First-principles data

Li3LaBi2, thin (10-10)-oriented layer, ~12 Å thick | hybrid DFT (HSE06) (remark: doubtful: the step to a band edge, which was taken from another method's bands, may not hold here) | electron affinity χ: 3.59 eV